Calculated properties

Formula; Symmetry; Case; Theory; Average DOS within approximately ±0.4 eV of the Fermi level [states/eV per atom]
BaMg2Ag4; I4/mmm; neutral H interstitial defect, 28-atom supercell; r2SCAN+D3(BJ); 0.350